Calculations on trigonal ordered Mg0.5Zn0.5Se (P3m1, trigonal) with PBE yield a lattice constant a of 4.147 Å, a lattice constant c of 6.787 Å, a density of 4.069 g/cm³, a mean distance to the nearest neighbour of 2.513 Å, a shortest distance from Se to its first shell of neighbours of 2.486 Å and a longest distance from Se to its first shell of neighbours of 2.608 Å.

With PBEsol, we obtain for tetragonal Hf3Ge2 (P4/mbm, tetragonal) a density of states within about 0.2 eV of the Fermi level of 0.684 states/eV per atom.

With rev-vdW-DF2, we obtain for rock-salt ZrN (Fm-3m) (+1.5% uniaxial strain along [001]) a density of states within about 0.2 eV of the Fermi level of 0.339 states/eV per atom, a mean Fermi velocity of 10.01 10⁵ m/s, an energy relative to the unstrained cell of 4.243 meV/atom and a uniaxial stress, positive in tension of 7.095 GPa.

With PBE+D3(BJ), we obtain for trigonal ordered In0.5Ga0.5S0.375Se0.625 (P3m1, trigonal) a mean electron mass of 0.12 electron masses.